DFT results

aminated m-HfO2(001) with 3.8 bridging NH2/nm² and 3.8 bridging OH/nm², reaction N-H* + MoO2Cl2 → N-MoO2Cl* + HCl at a full inhibitor layer of aniline (bound by aniline + NH2* → C6H6N* + NH3; 3.8 per nm²), less one molecule per cell,, supercell area of 1.06 nm²; r2SCAN+rVV10 (remark: an unconfirmed saddle; the slab has a lower form); length of the reacting H–Cl bond in the transition-state structure 1.41 Å; length of the reacting Mo–N bond in the transition-state structure 2.11 Å; length of the reacting N–H bond in the transition-state structure 1.62 Å; length of the reacting Mo–Cl bond in the transition-state structure 3.56 Å